| crystal | symmetry | system | theory | remark | result |
|---|---|---|---|---|---|
| rutile GeO₂ | No. 136 | V_Ge-V_O pair | r2SCAN meta-GGA | v_Ge–v_O(+2) can rearrange into a lower defect; the host may rearrange around v_Ge–v_O(+2); a lower state of v_Ge–v_O(+2) may be missing; v_Ge–v_O can rearrange into a lower defect; v_Ge(0) can rearrange into a lower defect; the host may rearrange around v_Ge(0); v_Ge can rearrange into a lower defect | pair binding energy ((V_Ge-V_O)•• formed from V_Ge× + V_O••, energy released on pairing) 2.10 eV |
| YSc3O6 | Ia-3 | (111) surface, ending in 3 O over 6 O | r2SCAN meta-GGA | - | E_SS − E_V (filled surface states) 0.36 eV; half the trace of the surface stress tensor (tensile positive) 1.6 N/m |